{"formula": "Ir", "sg": "Fm3̄m", "case": "Pt substituting for Ir at an intrinsic stacking fault (ISF) on (111)", "xc": "r2SCAN meta-GGA", "remark": "not checked against measurements", "segregation energy at the site closest to the fault plane (negative = bound) [eV]": -0.039}
{"formula": "Ru", "sg": "Fm3̄m", "case": "Mn substituting for Ru at an intrinsic stacking fault (ISF) on (111)", "xc": "RPBE on r²SCAN geometries", "remark": "not checked against measurements", "segregation energy at the site closest to the fault plane (negative = bound) [eV]": 0.096, "ΔE_seg (most favorable site near the fault, negative = segregation favored) [eV]": -0.037}
{"formula": "Ru_Ni substitutional defect in the first atomic layer of the Ni-terminated δ-Ni₂Si(100) surface", "case": "axes b < a < c", "xc": "RPBE on rescaled rev-vdW-DF2 geometries", "remark": "the same calculation in rev-vdW-DF2 missed its lab check on pure metals", "E_seg (vs. equivalent site 4.4 Å deep, negative when this site is preferred) [eV]": 0.50}
{"formula": "AlN", "sg": "P6₃mc", "case": "Ge_Al at the inversion domain boundary with the IDB* structure on the (101̄0) plane, charge +1", "xc": "r2SCAN meta-GGA", "remark": "not checked against measurements", "segregation energy at the site closest to the fault plane (negative = bound) [eV]": 0.113, "ΔE_seg (most favorable site near the fault, negative = segregation favored) [eV]": -0.019}